First-principles data

With harmonic transition-state theory on rev-vdW-DF2, we obtain for the surface reaction CH3OH(ads) + Cl(ads) → CH3O(ads) + HCl(ads) on Mo(110) bearing 8.9 preadsorbed Cl per nm² (in-plane cell area 1.12 nm²) (remark: this method missed its lab check on clean surfaces' barriers; the layer rearranges into a higher form than its reference, and a lower one may exist; the saddle has no imaginary mode on a rigid slab) a log10 of the backward rate constant in s⁻¹ (300 °C, per site at unit coverages) of 3.8. With harmonic transition-state theory on r2SCAN+rVV10//rev-vdW-DF2, we obtain for the reaction NH* + O* → OH* + N* on Si-terminated CoSi2(111) precovered with 9.9 N per nm² (in-plane cell area 1.12 nm²) (remark: the same calculation in rev-vdW-DF2 missed its lab check on clean surfaces' barriers; the surface itself rearranges; the layer rearranges into a higher form than its reference, and a lower one may exist; the program warned about an electronic state; may include a further rebuilding of the surface) a log10 of the backward rate constant in s⁻¹ (300 °C, per site at unit coverages) of 11.0. With harmonic transition-state theory on RPBE//rev-vdW-DF2, we obtain for the reaction HCOOH* → HCO* + OH* on Ru(10-15) precovered with 1.2 dmbd per nm² (1.69 nm² cell, dmbd: 2,3-dimethylbutadiene) a log10 of the backward rate constant in s⁻¹ (300 °C, per site at unit coverages) of 2.0. With harmonic transition-state theory on rev-vdW-DF2, we obtain for the reaction Ru(CO)2* → Ru(CO)* + CO* on Ru/Si-terminated CsCl-type RuSi(110) precovered with 8.2 SiCl per nm² (in-plane cell area 0.97 nm²) (remark: this method missed its lab check on clean surfaces' barriers; the layer rearranges into a higher form than its reference, and a lower one may exist; the layer rearranges into a lower form than its reference; the layer has a lower arrangement that the search missed; the barrier may be too high, as the path starts above the reactants' lowest state; the surface itself rearranges; the search may have missed a lower arrangement of the layer; the layer is metastable; no saddle was found on the path) a log10 of the backward rate constant in s⁻¹ (300 °C, per site at unit coverages) of -18.6.